First-principles data

## m-HfO2(001)/a-SiO2 heterostructure, Hf atom (bonded to 6 O at 2.00 to 2.18 Å; 2.3 Å from the defect's centre; 1.1 Å into the monoclinic HfO2 from the interface) at an O vacancy (charge +2; 0.6 Å into the amorphous SiO2 from the interface) in a stack
HSE06 ΔSCF results
remark: atoms' shifts narrowly missed their lab check; one small model of the interface; atoms move off their sites; the frozen core made Hf's shifts 21% too large in test molecules
ΔEB(Hf 4f) relative to the average inside defect-free monoclinic HfO2: 1.16 eV